DFT results

Formula & System & Method & Remark & Result \\
\hline
HCOOH* → HCOO* + H* on Mo(110) already carrying 1.7 × 10¹⁴ (CH$_{3}$)$_{3}$CN/cm² & surface cell area 1.75 nm² & rev-vdW-DF2 & this method missed its lab check on clean surfaces' barriers; further bonds break past the saddle & reaction barrier measured from the adsorbed reactant 0.44 eV; E$_{a}$ of the reverse step, with the products adsorbed apart as the reference 1.72 eV \\
reaction Ir(EtCp)(chd)* → Ir(chd)* + (EtCp)* on Ir(211) precovered with 7.7 O per nm² & 1.82 nm² cell, chd: 1,3-cyclohexadiene & r²SCAN+rVV10//rev-vdW-DF2 & the same calculation in rev-vdW-DF2 missed its lab check on clean surfaces' barriers; an adsorbate's ring lies on the surface, and has nearly left its metal; the barrier may be too high, as the path starts above the reactants' lowest state & reaction barrier measured from the adsorbed reactant 0.80 eV \\
elementary step C$_{2}$H$_{4}$* → CH$_{2}$CH* + H* on the Si-terminated (210) surface of HfSi (cell with b < c < a) & - & optB88-vdW//rev-vdW-DF2 & the same calculation in rev-vdW-DF2 missed its lab check & reaction barrier measured from the adsorbed reactant 0.82 eV; apparent activation barrier, referenced to the gas-phase reactant -0.03 eV \\
surface reaction CH$_{3}$C(C)NH$_{2}$_ads → CH$_{2}$C(C)NH$_{2}$_ads + H_ads on CoSi$_{2}$(110), Co/Si termination & - & optB88-vdW//rev-vdW-DF2 & the same calculation in rev-vdW-DF2 missed its lab check; the barrier may be too low, as DFT didn't follow the whole path & reaction barrier measured from the adsorbed reactant 1.20 eV \\
the reaction CH3CH2CHC* → CH3CHCHC* + H* on Rh(100) & - & rev-vdW-DF2 & this method missed its lab check & reaction barrier measured from the adsorbed reactant 0.47 eV \\
Co(0001) surface reaction Co(acac)3* → Co(CH$_{3}$C(O)CHC(CH$_{2}$)O)(acac)2* + H* & acac: acetylacetonate & r²SCAN+rVV10//rev-vdW-DF2 & the same calculation in rev-vdW-DF2 missed its lab check; its magnetic state may differ from rev-vdW-DF2's; close to its periodic image, so may depend on the cell's size; the barrier may be far too high, as the path may not begin at the reactant's lowest pose; it probably has a faster way to split & reaction barrier measured from the adsorbed reactant 0.97 eV; apparent activation barrier, referenced to the gas-phase reactant -2.44 eV \\
the reaction Al(N(CH3)2)2Cl* → Al(N(CH3)2)Cl* + N(CH3)2* on Al-terminated Ni2Al3(10-11) & - & r²SCAN+rVV10//rev-vdW-DF2 & the same calculation in rev-vdW-DF2 missed its lab check & reaction barrier measured from the adsorbed reactant 0.93 eV; apparent activation barrier, referenced to the gas-phase reactant -2.64 eV \\
NH$_{2}$* decomposition into NH* and H* on ruthenium (10$\bar{1}$5) precovered with 8.9 NH nm⁻² & surface cell area 1.35 nm² & rev-vdW-DF2 & this method missed its lab check on clean surfaces' barriers & reaction barrier measured from the adsorbed reactant 1.57 eV; transition-state destabilisation relative to the clean surface, both energies referenced to the gas (positive = less stable) 1.00 eV \\
the reaction Al(CH3CH(CH2)CH3)3* → Al(CH3CH(CH2)CH3)2* + CH3CH(CH2)CH3* on Al-terminated NiAl(100) & - & optB88-vdW//rev-vdW-DF2 & the same calculation in rev-vdW-DF2 missed its lab check & reaction barrier measured from the adsorbed reactant 0.02 eV; apparent activation barrier, referenced to the gas-phase reactant -1.91 eV \\
C54-TiSi$_{2}$(111) surface step SiH$_{4}$(a) → SiH$_{3}$(a) + H(a) (Si-terminated, 10.3 CH$_{3}$/nm² preadsorbed) & surface cell area 1.36 nm² & rev-vdW-DF2 & this method missed its lab check on clean surfaces' barriers; the surface itself rearranges; the layer has a lower arrangement that the search missed; may include a further rebuilding of the surface & reaction barrier measured from the adsorbed reactant 0.86 eV \\
the reaction SiF4* → SiF3* + F* on Ru/Si-terminated CsCl-type RuSi(110) precovered with 14.4 Si per nm² & 0.97 nm² cell & rev-vdW-DF2 & this method missed its lab check on clean surfaces' barriers & reaction barrier measured from the adsorbed reactant 0.96 eV; apparent activation barrier, referenced to the gas-phase reactant 0.74 eV; transition-state destabilisation relative to the clean surface, both energies referenced to the gas (positive = less stable) 0.07 eV \\
dissociation step *NH$_{2}$NH → *NH$_{2}$ + *NH on the (111) facet of Pt & - & r²SCAN+rVV10//rev-vdW-DF2 & the same calculation in rev-vdW-DF2 missed its lab check & reaction barrier measured from the adsorbed reactant 1.06 eV \\